Computed values

With DFT-r2SCAN, we obtain for an O atom (bonded to 2 In and 1 Ga; 3.02 Å from the defect) at an O vacancy (charge 0; the missing O was bonded to 2 In and 1 Zn; nearest metals Zn at 1.7 Å, In at 1.8 Å, In at 2.3 Å, Ga at 3.2 Å and Ga at 3.2 Å) in amorphous InGaZnO4 (cooled at 270 K/ps) (remark: not checked against measurements; a learned potential made the glass; with the core hole its sign may differ) an initial-state O 1s binding-energy shift (relative to its element's mean in the defect-free film) of -0.06 eV and an initial-state O 1s binding-energy shift (relative to the same atom without the defect) of 0.12 eV. Calculations on an O atom (bonded to 2 In, 1 Ga and 1 Zn; 3.01 Å from the defect) at an O vacancy holding one H (charge -1; as H on metal; the missing O was bonded to 1 Ga and 2 Zn; nearest metals Zn at 1.6 Å, Ga at 1.6 Å, Zn at 2.2 Å, Zn at 2.6 Å and In at 3.3 Å) in a-In–Ga–Zn–O with cation ratio In:Ga:Zn = 2:1:1 with DFT-r2SCAN (remark: not checked against measurements; a learned potential made the glass; the structure isn't a minimum in HSE06; it may ionize in a larger cell; metals trap two of the electrons, and in HSE06 such forms are almost never as stable as charge +1; without the cell's charged background, about 0.2 eV higher per unit of positive charge; with the core hole its sign may differ) yield an initial-state O 1s binding-energy shift (relative to its element's mean in the defect-free film) of -0.10 eV and an initial-state O 1s binding-energy shift (relative to the same atom without the defect) of -0.01 eV. With DFT-r2SCAN, we obtain for an O atom (bonded to 1 In, 2 Ga and 1 Zn; 3.63 Å from the defect) at interstitial H (charge -1; as a hydroxyl; nearest metals Zn at 2.4 Å, Zn at 2.4 Å, In at 2.7 Å, In at 2.7 Å and Ga at 2.7 Å) in a-In–Ga–Zn–O with cation ratio In:Ga:Zn = 5:1:3 (remark: not checked against measurements; a learned potential made the glass; it may ionize in a larger cell; metals trap two of the electrons, and in HSE06 such forms are almost never as stable as charge +1; without the cell's charged background, about 0.2 eV higher per unit of positive charge; with the core hole its sign may differ) an initial-state O 1s binding-energy shift (relative to its element's mean in the defect-free film) of 0.80 eV and an initial-state O 1s binding-energy shift (relative to the same atom without the defect) of 0.03 eV.